According to r2SCAN+rVV10, In2Te2Se [R-3m] has a net spin moment of 0.00 Bohr magnetons per atom. At the r2SCAN+rVV10 level, Ga4Na2O7 [P-31m, no. 162] shows a net spin moment of 0.00 Bohr magnetons per atom. At the r2SCANh level, Cu2K2S4Zr [C2/m, no. 12] shows a net spin moment of 0.00 Bohr magnetons per atom. At the r2SCAN+rVV10 level, AgBiF4 [I4_1/amd, no. 141] shows a net spin moment of 0.00 Bohr magnetons per atom. At the r2SCAN+rVV10 level, AgAl5Se8 [P-42m, no. 111] shows a net spin moment of 0.00 Bohr magnetons per atom. At the r2SCAN level, Bi16NiO48Y15 [P1, no. 1] shows a net spin moment of 0.01 Bohr magnetons per atom. At the r2SCAN level, BaZn2O3 [Cmcm] shows a net spin moment of 0.00 Bohr magnetons per atom. According to r2SCAN, Ge7Mn4O4S24SiSr8 [Cm, no. 8] has a net spin moment of 0.00 Bohr magnetons per atom. According to r2SCAN+rVV10, SrMg2Sb2 [P-3m1] has a net spin moment of 0.00 Bohr magnetons per atom. At the r2SCAN level, lanthanum gallium garnet (La3Ga5O12) [Ia-3d, no. 230] shows a net spin moment of 0.00 Bohr magnetons per atom. According to r2SCAN+rVV10, Ga2Ge2O7 [P21/c] has a net spin moment of 0.00 Bohr magnetons per atom. According to r2SCAN, LaMgRu [Cmce, no. 64] has a net spin moment of 0.00 Bohr magnetons per atom. At the r2SCAN level, BiCu8Ga7O16 [P1] shows a net spin moment of 0.00 Bohr magnetons per atom. According to r2SCAN, BaPtAs [P213] has a net spin moment of 0.00 Bohr magnetons per atom. At the r2SCAN level, La3Ru2B2N3 [I4/mmm] shows a net spin moment of 0.00 Bohr magnetons per atom. According to r2SCAN, UZnGe2 [P4/mmm] has a net spin moment of 0.00 Bohr magnetons per atom. At the r2SCANh level, BiIrO4 [P2_1/c, no. 14] shows a net spin moment of 0.00 Bohr magnetons per atom. At the r2SCAN+rVV10 level, BaCu3O4 [Cmmm] shows a net spin moment of 0.00 Bohr magnetons per atom. According to r2SCAN+U, CrMo31O48 [R3, no. 146] has a net spin moment of 0.00 Bohr magnetons per atom. At the rev-vdW-DF2 level, AsInSe3 [Cmc2_1, no. 36] shows a net spin moment of 0.00 Bohr magnetons per atom. According to HSE06+D3, aluminium arsenite (AlAsO3) [Pnma, no. 62] has a net spin moment of 0.00 Bohr magnetons per atom. According to r2SCAN, Al4BaRh [Pmma, no. 51] has a net spin moment of 0.00 Bohr magnetons per atom. At the r2SCAN level, Cu4MnSn [F-43m, no. 216] shows a net spin moment of 0.00 Bohr magnetons per atom. At the r2SCAN+rVV10 level, Cu2Ga3Y [P6/mmm, no. 191] shows a net spin moment of 0.00 Bohr magnetons per atom. According to r2SCAN, Al2LaPt2 [I4/mmm, no. 139] has a net spin moment of 0.00 Bohr magnetons per atom. According to rev-vdW-DF2, InS3Sc [Cmc2_1, no. 36] has a net spin moment of 0.00 Bohr magnetons per atom. At the r2SCAN level, AgAlPr [Pnma, no. 62] (remark: 4f moments left out) shows a net spin moment of 0.00 Bohr magnetons per atom. At the HSEsol level, HfS4Sr2 [Pbam, no. 55] shows a net spin moment of 0.00 Bohr magnetons per atom. At the r2SCAN+rVV10 level, HfO4Sn [Cmmm, no. 65] shows a net spin moment of 0.00 Bohr magnetons per atom. According to r2SCANh, Mg15N24PbTa8 [P1, no. 1] has a net spin moment of 0.00 Bohr magnetons per atom. According to r2SCAN+rVV10, AsLu4S3 [I4/mmm, no. 139] has a net spin moment of 0.00 Bohr magnetons per atom. At the HSE06+D3 level, Ge5SeTe4 [I4/mmm, no. 139] shows a net spin moment of 0.00 Bohr magnetons per atom.